an isolated pair of neutral N and La atoms, lowest electronic state found, head-on collision, by centre-of-mass energy by scalar-relativistic r²SCAN (remark: not checked against measurements) => apsis of the collision at 300 eV 0.676 angstrom, apsis of the collision at 1000 eV 0.4586 angstrom, apsis of the collision at 3000 eV 0.2968 angstrom
Cs–W pair (neutral atoms, isolated), lowest electronic state found, head-on collision, by centre-of-mass energy by scalar-relativistic ωB97M-V (remark: not checked against measurements; lacks spin-orbit coupling, which matters here) => apsis of the collision at 1 eV 2.301 angstrom, apsis of the collision at 3 eV 2.123 angstrom, apsis of the collision at 10 eV 1.855 angstrom, apsis of the collision at 30 eV 1.587 angstrom, apsis of the collision at 100 eV 1.286 angstrom
Si–Te pair (neutral atoms, isolated), lowest electronic state found, head-on collision, by centre-of-mass energy by scalar-relativistic ωB97M-V (remark: not checked against measurements) => apsis of the collision at 1 eV 1.752 angstrom, apsis of the collision at 3 eV 1.695 angstrom, apsis of the collision at 10 eV 1.559 angstrom, apsis of the collision at 30 eV 1.349 angstrom, apsis of the collision at 100 eV 1.051 angstrom, apsis of the collision at 300 eV 0.801 angstrom
Ar–Os pair (neutral atoms, isolated), lowest electronic state found, head-on collision, by centre-of-mass energy by scalar-relativistic Hartree-Fock (remark: not checked against measurements; lacks spin-orbit coupling, which matters here) => apsis of the collision at 1 eV 2.550 angstrom, apsis of the collision at 3 eV 2.081 angstrom, apsis of the collision at 10 eV 1.704 angstrom, apsis of the collision at 30 eV 1.395 angstrom, apsis of the collision at 100 eV 1.086 angstrom
an isolated pair of neutral P and Se atoms, lowest electronic state found, head-on collision, by centre-of-mass energy by scalar-relativistic ωB97M-V (remark: not checked against measurements) => apsis of the collision at 1000 eV 0.506 angstrom, apsis of the collision at 3000 eV 0.3322 angstrom
P–In pair (neutral atoms, isolated), lowest electronic state found, head-on collision, by centre-of-mass energy by scalar-relativistic LDA (remark: not checked against measurements) => apsis of the collision at 1000 eV 0.554 angstrom, apsis of the collision at 3000 eV 0.3765 angstrom
Be–Ag pair (neutral atoms, isolated), lowest electronic state found, head-on collision, by centre-of-mass energy by scalar-relativistic Hartree-Fock (remark: not checked against measurements) => apsis of the collision at 1 eV 1.782 angstrom, apsis of the collision at 3 eV 1.570 angstrom, apsis of the collision at 10 eV 1.284 angstrom, apsis of the collision at 30 eV 1.029 angstrom, apsis of the collision at 100 eV 0.781 angstrom, apsis of the collision at 300 eV 0.558 angstrom
As–In pair (neutral atoms, isolated), lowest electronic state found, head-on collision, by centre-of-mass energy by scalar-relativistic ωB97M-V (remark: not checked against measurements) => apsis of the collision at 1000 eV 0.650 angstrom, apsis of the collision at 3000 eV 0.4643 angstrom